Computed values

1. Sb in place of one Si atom 0.5 Å below the Si/Ti-terminated C54-TiSi2(131) surface, axes a < b < c: RPBE on rescaled rev-vdW-DF2 geometries (remark: the same calculation in rev-vdW-DF2 missed its lab check on pure metals) substitution energy (Sb taken from gaseous SbH3 minus 3/2 H2, Si returned to solid Si) -0.86 eV, segregation energy (from the like site 4.6 Å deep, negative if this site is favored) -0.98 eV
2. single W-for-Al substitution in the terminating Al plane of NiAl(100): r2SCAN+rVV10 on rescaled rev-vdW-DF2 geometries (remark: the same calculation in rev-vdW-DF2 missed its lab check on pure metals; the clean slab may be magnetic) substitution energy (W taken from solid W, Al returned to solid Al) 2.88 eV
3. Zr substituting for one Ni atom in the outermost layer of the ferromagnetic Ni(111) surface: r2SCAN+rVV10 on rescaled rev-vdW-DF2 geometries (remark: the same calculation in rev-vdW-DF2 missed its lab check on pure metals) substitution energy (Zr taken from solid Zr, Ni returned to ferromagnetic solid Ni) -1.24 eV, segregation energy (from the like site 4.0 Å deep, negative if this site is favored) -0.85 eV
4. one hafnium atom incorporated on the silicon sublattice of ScSi at 0.4 Å below the scandium-terminated (010) face, axis convention c < a < b: rev-vdW-DF2 (remark: this method missed its lab check on pure metals; run without spin, though it may be magnetic) substitution energy (Hf taken from solid Hf, Si returned to solid Si) 3.19 eV
5. single Pd-for-Si substitution in the terminating Si plane of IrSi(011), indices refer to a cell with b < a < c: RPBE on rescaled rev-vdW-DF2 geometries (remark: the same calculation in rev-vdW-DF2 missed its lab check on pure metals) substitution energy (Pd taken from solid Pd, Si returned to solid Si) 1.73 eV
6. Sc substituted for a single top-layer Si atom at the Mo/Si-terminated (110) face of the tetragonal phase of MoSi₂: RPBE on rescaled rev-vdW-DF2 geometries (remark: the same calculation in rev-vdW-DF2 missed its lab check on pure metals) substitution energy (Sc taken from solid Sc, Si returned to solid Si) -0.32 eV, segregation energy (from the like site 4.5 Å deep, negative if this site is favored) -1.57 eV
7. Pt_W substitutional defect in amorphous Ta₄₀W₃₅Si₂₅, site average: RPBE on r2SCAN geometries (remark: not checked against measurements; a learned potential made the glass; only 2 sites gave a value) substitution energy (against bulk Pt and bulk W) -1.12 eV
8. substitutional Rh at a site 3.6 Å below the Cu(100) surface: BEEF-vdW on rescaled rev-vdW-DF2 geometries (remark: the same calculation in rev-vdW-DF2 missed its lab check on pure metals) substitution energy (Rh taken from solid Rh, Cu returned to solid Cu) -0.07 eV, segregation energy (from the like site 5.4 Å deep, negative if this site is favored) 0.01 eV
9. one niobium atom incorporated on the tantalum sublattice of TaSi₂ at 3.3 Å below the silicon-terminated (101̄2) face: r2SCAN+rVV10 on rescaled rev-vdW-DF2 geometries (remark: the same calculation in rev-vdW-DF2 missed its lab check on pure metals) substitution energy (Nb taken from solid Nb, Ta returned to solid Ta) -0.22 eV, segregation energy (from the like site 4.2 Å deep, negative if this site is favored) 0.01 eV
10. Zn substituted for one N atom 2.1 Å below the TiN(100) surface: rev-vdW-DF2 (remark: this method missed its lab check on pure metals) substitution energy (Zn taken from solid Zn, N returned to gaseous NH3 minus 3/2 H2) 6.29 eV, segregation energy (from the like site 4.3 Å deep, negative if this site is favored) -0.11 eV
11. Zr in place of one Ru atom in the top plane of the stepped Ru(10-15) surface: rev-vdW-DF2 (remark: this method missed its lab check on pure metals) substitution energy (Zr taken from solid Zr, Ru returned to solid Ru) -1.93 eV, segregation energy (from the like site 3.9 Å deep, negative if this site is favored) -1.31 eV
12. scandium incorporated at one Si lattice site 5.6 Å beneath the ZrSi₂(021) surface (Si-terminated), c < a < b setting, Sc moves off the lattice site on relaxation: rev-vdW-DF2 (remark: this method missed its lab check on pure metals) substitution energy (Sc taken from solid Sc, Si returned to solid Si) 1.21 eV